Relaxed structures from a DFT study of interstitial Ni in Ga3AlAs4 (P-43m)

They can include metastable forms and reference structures, such as a clean host or a free molecule. Learned potentials proposed many of the starting structures, and made any amorphous part.

A periodic cell (Al6As24Ga18Ni, charge -1, net moment 1 μB), relaxed in HSE06 with forces of up to 0.13 eV/Å left:
49
Lattice="-5.6712 -5.6712 5.6712 -5.6712 5.6712 5.6712 -5.6712 0 -11.3425" pbc="T T T"
As -9.908 -1.426 -7.087
As -7.088 1.405 -7.102
Al -11.326 -0.01 -5.67
Al -5.663 0.014 -5.68
Ga -8.507 2.816 -5.674
Ga -8.489 -2.806 -5.645
As -10.033 -4.216 -4.213
As -7.064 -1.387 -4.244
As -9.93 1.405 -4.246
Ga -11.364 -2.745 -2.766
Ga -8.503 0 -2.832
Ga -2.827 -0.006 -2.848
Ga -5.643 2.821 -2.792
Ga -11.306 2.899 -2.846
As -12.734 1.406 -1.486
As -7.074 -4.238 -1.398
As -15.568 -1.4 -1.41
As -9.908 -1.38 -1.372
As -4.243 -1.421 -1.419
As -7.083 1.407 -1.404
As -9.893 4.282 -1.409
Ga -8.495 -2.832 0.02
Al -16.995 0.006 -0.005
Al -11.352 0.024 0.017
Al -5.663 -0.004 -0.002
Ga -8.489 2.835 0.005
Ni -13.76 0.53 0.49
As -9.919 -4.252 1.421
As -12.744 -1.456 1.408
As -7.072 -1.414 1.427
As -9.915 1.428 1.42
As -4.25 1.399 1.412
As -7.068 4.236 1.42
Ga -5.665 -2.843 2.838
Ga -14.165 0.034 2.846
Ga -8.499 0.01 2.834
Ga -2.82 -0.022 2.819
Ga -11.333 2.836 2.836
Ga -5.641 2.824 2.843
As -7.079 -4.265 4.24
As -9.903 -1.416 4.271
As -7.072 1.409 4.252
Ga -8.497 -2.871 5.666
Al -11.345 -0.002 5.671
Ga -8.5 2.817 5.659
As -7.09 -1.419 7.066
As -9.937 1.422 7.073
As -7.079 4.252 7.055
Ga -8.503 0.001 8.471

A periodic cell (Al6As24Ga18Ni, charge +1, net moment 1 μB), relaxed in DD-RSH-CAM with forces of up to 0.18 eV/Å left:
49
Lattice="-5.6712 -5.6712 5.6712 -5.6712 5.6712 5.6712 -5.6712 0 -11.3425" pbc="T T T"
As -7.081 1.404 -7.095
Ga -8.538 -2.696 -5.722
Al -5.673 0.022 -5.66
Ga -8.509 2.809 -5.684
As -7.071 -1.398 -4.253
As -9.926 1.407 -4.258
As -4.241 1.408 -4.254
As -10.018 -4.225 -4.236
Ga -11.289 2.895 -2.883
Ga -11.379 -2.77 -2.778
Ga -8.487 0.017 -2.843
Ga -2.83 -0.016 -2.836
Ga -5.576 2.797 -2.753
As -12.733 1.444 -1.49
As -15.586 -1.4 -1.405
As -9.879 -1.42 -1.42
As -4.267 -1.417 -1.424
As -7.075 1.409 -1.409
As -9.935 4.236 -1.364
Ga -8.487 -2.845 0.014
Al -11.261 -0.028 -0.016
Al -5.663 -0.005 0.001
Al -0.034 -0.001 -0.015
Ga -8.48 2.819 0.022
Ni -13.67 0.553 0.552
As -7.08 -1.411 1.407
As -1.43 -1.416 1.403
As -9.91 1.403 1.422
As -4.257 1.423 1.404
As -7.072 4.254 1.422
As -12.706 -1.515 1.453
Ga -5.686 -2.845 2.819
Ga -8.482 -0.002 2.838
Ga -2.837 0.015 2.809
Ga -11.336 2.824 2.827
Ga -5.659 2.837 2.839
Ga -14.182 -0.04 2.945
As -7.093 -4.255 4.243
As -4.299 -1.372 4.208
As -9.891 -1.392 4.284
As -12.734 1.413 4.273
As -7.08 1.426 4.255
Ga -8.494 -2.844 5.674
Al -11.334 -0.006 5.685
Al -5.683 0.017 5.669
Ga -8.515 2.833 5.655
As -7.078 -1.412 7.073
As -9.932 1.425 7.077
Ga -8.518 -0.003 8.47

A periodic cell (Al6As24Ga18Ni), relaxed in DD-RSH-CAM:
49
Lattice="-5.6712 -5.6712 5.6712 -5.6712 5.6712 5.6712 -5.6712 0 -11.3425" pbc="T T T"
As -7.088 1.408 -7.096
Ga -8.515 -2.788 -5.672
Al -11.342 -0.006 -5.667
Al -5.671 0.017 -5.671
Ga -8.514 2.811 -5.681
As -7.075 -1.396 -4.256
As -9.933 1.406 -4.254
As -10.004 -4.253 -4.246
Ga -11.347 -2.8 -2.804
Ga -8.492 0.014 -2.836
Ga -2.846 -0.008 -2.849
Ga -11.322 2.866 -2.845
As -12.734 1.401 -1.466
As -15.591 -1.411 -1.416
As -9.898 -1.409 -1.412
As -4.257 -1.421 -1.42
As -7.072 1.422 -1.412
As -9.923 4.254 -1.394
Ga -8.493 -2.833 0.01
Al -11.303 -0.001 -0.005
Al -5.665 -0.005 -0.004
Al -0.017 -0.005 -0.014
Ga -8.491 2.83 0.009
Ni -13.551 0.66 0.649
As -9.928 -4.244 1.413
As -12.743 -1.461 1.399
As -7.075 -1.411 1.421
As -9.908 1.412 1.42
As -4.256 1.413 1.407
As -7.078 4.259 1.413
Ga -5.669 -2.844 2.834
Ga -8.486 0.007 2.84
Ga -2.829 -0.005 2.817
Ga -11.346 2.825 2.824
Ga -5.663 2.839 2.835
Ga -11.312 -2.819 2.864
Ga -14.186 0.001 2.88
As -7.093 -4.268 4.236
As -4.257 -1.409 4.245
As -9.907 -1.399 4.27
As -12.748 1.418 4.272
As -7.071 1.416 4.26
Ga -8.496 -2.853 5.665
Al -11.339 0.003 5.676
Ga -8.511 2.825 5.662
As -7.086 -1.425 7.076
As -9.931 1.412 7.082
As -7.092 4.248 7.068
Ga -8.506 -0.007 8.484

A periodic cell (Al6As24Ga18Ni), relaxed in DD-RSH-CAM:
49
Lattice="-5.6712 -5.6712 5.6712 -5.6712 5.6712 5.6712 -5.6712 0 -11.3425" pbc="T T T"
As -7.084 1.406 -7.094
Ga -8.562 -2.709 -5.731
Al -5.678 0.018 -5.666
Ga -8.502 2.812 -5.672
As -7.082 -1.409 -4.267
As -9.927 1.407 -4.256
As -4.245 1.402 -4.253
As -10.015 -4.225 -4.226
Ga -11.306 2.899 -2.887
Ga -11.381 -2.766 -2.786
Ga -8.491 0.013 -2.844
Ga -2.83 -0.016 -2.835
Ga -5.595 2.777 -2.757
As -12.713 1.43 -1.493
As -15.578 -1.394 -1.395
As -9.873 -1.44 -1.424
As -4.277 -1.419 -1.433
As -7.078 1.399 -1.397
As -9.942 4.222 -1.363
Ga -8.488 -2.869 0.011
Al -11.257 -0.032 -0.039
Al -5.658 -0.008 0.007
Al -0.019 0.005 -0.02
Ga -8.485 2.802 0.028
Ni -13.54 0.657 0.656
As -12.697 -1.515 1.445
As -7.089 -1.414 1.404
As -1.428 -1.401 1.383
As -9.918 1.393 1.421
As -4.252 1.423 1.399
As -7.071 4.25 1.42
Ga -5.689 -2.83 2.814
Ga -8.485 -0.002 2.843
Ga -2.829 0.013 2.803
Ga -11.356 2.802 2.814
Ga -5.651 2.845 2.84
Ga -14.212 -0.029 2.939
As -7.087 -4.256 4.237
As -4.308 -1.351 4.2
As -9.898 -1.41 4.278
As -12.739 1.399 4.274
As -7.084 1.433 4.255
Ga -8.488 -2.839 5.671
Al -11.329 -0.013 5.684
Al -5.691 0.019 5.671
Ga -8.524 2.846 5.651
As -7.089 -1.397 7.08
As -9.936 1.426 7.077
Ga -8.522 0.001 8.478

A periodic cell (Al6As24Ga18Ni, charge +2, net moment 2 μB), relaxed in DD-RSH-CAM with forces of up to 0.17 eV/Å left:
49
Lattice="-5.6712 -5.6712 5.6712 -5.6712 5.6712 5.6712 -5.6712 0 -11.3425" pbc="T T T"
As -7.106 1.381 -7.093
Ga -8.495 -2.858 -5.8
Al -5.607 0.037 -5.735
Ga -8.514 2.824 -5.697
As -9.939 -4.296 -4.304
As -7.024 -1.415 -4.297
As -9.925 1.403 -4.29
As -12.747 4.235 -4.262
As -4.245 1.382 -4.241
Ga -11.46 -2.847 -2.867
Ni -8.523 -2.848 -2.865
Ga -11.325 2.82 -2.869
Ga -2.793 -0.019 -2.839
Ga -8.496 0.082 -2.835
As -12.726 1.377 -1.467
As -9.952 -1.411 -1.398
As -4.207 -1.413 -1.406
As -7.042 1.408 -1.415
As -9.921 4.216 -1.42
Al -11.381 0.03 0.042
Al -5.643 -0.016 -0.011
Ga -8.467 2.825 -0.016
Ga -8.482 -2.847 0.097
As -12.735 -1.465 1.385
As -7.043 -1.412 1.418
As -9.864 1.376 1.382
As -4.246 1.403 1.394
As -7.069 4.243 1.401
Ga -5.649 -2.861 2.822
Ga -11.318 -2.845 2.832
Ga -14.148 -0.109 2.83
Ga -8.469 -0.019 2.84
Ga -2.836 -0.019 2.797
Ga -11.19 2.818 2.823
Ga -5.653 2.816 2.814
As -7.067 -4.255 4.246
As -9.91 -1.422 4.232
As -4.255 -1.41 4.226
As -12.709 1.395 4.249
As -7.058 1.404 4.24
Ga -8.511 -2.857 5.648
Al -5.662 -0.013 5.65
Al -5.713 5.6 5.611
Al -11.281 -0.052 5.702
Ga -8.472 2.809 5.655
As -7.103 -1.408 7.039
As -9.909 1.415 7.066
Ga -8.514 -0.02 8.479
As -9.914 -1.431 9.904

A periodic cell (Al6As24Ga18Ni, charge -1, net moment 1 μB), relaxed in DD-RSH-CAM with forces of up to 0.18 eV/Å left:
49
Lattice="-5.6712 -5.6712 5.6712 -5.6712 5.6712 5.6712 -5.6712 0 -11.3425" pbc="T T T"
Ga -8.49 -0.014 -8.521
As -9.916 -1.414 -7.091
As -7.086 1.406 -7.092
Al -11.329 -5.663 -5.668
Ga -8.5 -2.802 -5.656
Al -11.329 -0.009 -5.668
Al -5.67 0.008 -5.676
Ga -8.502 2.825 -5.67
As -9.929 1.407 -4.255
As -4.252 1.416 -4.256
As -10.021 -4.221 -4.217
As -7.07 -1.396 -4.249
Ga -11.305 2.895 -2.851
Ga -11.367 -2.757 -2.776
Ga -8.502 0.002 -2.837
Ga -2.829 -0.002 -2.848
Ga -5.638 2.822 -2.794
As -12.724 1.415 -1.479
As -7.075 -4.247 -1.406
As -15.578 -1.398 -1.406
As -9.905 -1.391 -1.387
As -4.244 -1.417 -1.412
As -7.079 1.409 -1.404
As -9.905 4.274 -1.398
Ga -8.493 -2.837 0.015
Al -11.343 0.009 0.003
Al -5.663 0.001 0.001
Ga -8.492 2.829 0.01
Ni -13.732 0.543 0.506
As -12.732 -1.455 1.413
As -7.072 -1.415 1.422
As -9.927 1.42 1.419
As -4.251 1.407 1.411
As -7.067 4.245 1.413
Ga -5.665 -2.845 2.838
Ga -14.174 0.017 2.85
Ga -8.497 0.012 2.833
Ga -11.332 2.838 2.84
Ga -5.65 2.828 2.841
As -7.079 -4.268 4.243
As -9.908 -1.41 4.27
As -7.07 1.409 4.256
Ga -8.496 -2.866 5.663
Al -11.342 0.006 5.67
Ga -8.501 2.814 5.662
As -7.089 -1.416 7.067
As -9.934 1.416 7.078
As -7.082 4.254 7.059
Ga -8.496 0.002 8.482

A periodic cell (Al6As24Ga18Ni, charge -1, net moment 1 μB), relaxed in DD-RSH-CAM with forces of up to 0.19 eV/Å left:
49
Lattice="-5.6712 -5.6712 5.6712 -5.6712 5.6712 5.6712 -5.6712 0 -11.3425" pbc="T T T"
As -7.079 1.409 -7.088
Ga -8.545 -2.714 -5.718
Al -5.675 0.012 -5.673
Ga -8.483 2.826 -5.656
As -7.077 -1.404 -4.257
As -9.918 1.413 -4.252
As -4.232 1.387 -4.252
As -10.031 -4.193 -4.197
Ga -11.294 2.937 -2.897
Ga -11.402 -2.716 -2.768
Ga -8.5 0.006 -2.837
Ga -2.809 -0.013 -2.833
Ga -5.588 2.726 -2.744
As -12.696 1.449 -1.506
As -15.567 -1.379 -1.379
As -9.884 -1.424 -1.395
As -4.266 -1.417 -1.431
As -7.084 1.386 -1.379
As -9.918 4.248 -1.376
Ga -8.488 -2.88 0.011
Al -11.302 -0.021 -0.029
Al -5.651 -0.004 0.013
Ga -8.492 2.796 0.028
Ni -13.735 0.515 0.483
As -7.089 -1.417 1.402
As -1.427 -1.39 1.368
As -9.936 1.396 1.421
As -4.241 1.412 1.403
As -7.062 4.231 1.418
As -12.669 -1.517 1.473
Ga -5.688 -2.823 2.816
Ga -8.494 0.005 2.839
Ga -2.817 0.001 2.813
Ga -11.347 2.806 2.824
Ga -5.634 2.835 2.844
Ga -14.192 -0.009 2.899
As -7.074 -4.251 4.244
As -4.299 -1.352 4.21
As -9.905 -1.424 4.272
As -12.733 1.402 4.273
As -7.081 1.425 4.254
Ga -8.518 2.841 5.646
Al -5.673 -5.656 5.667
Ga -8.492 -2.844 5.669
Al -11.327 -0.013 5.685
Al -5.678 0.019 5.677
As -7.102 -1.378 7.072
As -9.936 1.432 7.076
Ga -8.517 0.009 8.482

A periodic cell (Al6As24Ga18Ni, charge +2, net moment 2 μB), relaxed in HSE06 with forces of up to 0.16 eV/Å left:
49
Lattice="-5.6712 -5.6712 5.6712 -5.6712 5.6712 5.6712 -5.6712 0 -11.3425" pbc="T T T"
As -7.097 1.384 -7.09
Ga -8.506 -2.859 -5.795
Al -5.611 0.014 -5.73
Ga -8.51 2.82 -5.694
As -9.919 -4.265 -4.278
As -7.043 -1.434 -4.281
As -9.924 1.406 -4.285
As -12.745 4.238 -4.257
As -4.247 1.381 -4.244
Ga -11.447 -2.852 -2.871
Ni -8.516 -2.831 -2.863
Ga -11.327 2.819 -2.866
Ga -2.794 -0.016 -2.838
Ga -8.489 0.073 -2.848
Ga -5.651 2.82 -2.843
As -12.732 1.381 -1.461
As -9.928 -1.423 -1.415
As -4.204 -1.414 -1.407
As -7.05 1.407 -1.418
As -9.917 4.209 -1.423
Al -11.375 0.015 0.032
Al -5.645 -0.017 -0.009
Ga -8.47 2.822 -0.014
Ga -8.476 -2.856 0.092
As -12.739 -1.464 1.39
As -7.052 -1.415 1.42
As -9.874 1.38 1.383
As -4.242 1.405 1.397
As -7.074 4.244 1.402
Ga -5.651 -2.858 2.821
Ga -14.152 -0.108 2.828
Ga -8.473 -0.015 2.837
Ga -2.831 -0.014 2.801
Ga -11.197 2.817 2.831
Ga -5.652 2.819 2.814
As -7.063 -4.255 4.249
As -9.91 -1.428 4.223
As -4.253 -1.41 4.221
As -12.736 1.419 4.228
As -7.061 1.408 4.236
Ga -8.51 -2.855 5.649
Al -5.662 -0.013 5.649
Al -5.696 5.608 5.623
Al -11.29 -0.051 5.687
Ga -8.47 2.811 5.657
As -7.101 -1.413 7.045
As -9.915 1.416 7.063
Ga -8.513 -0.017 8.477
As -9.906 -1.431 9.904
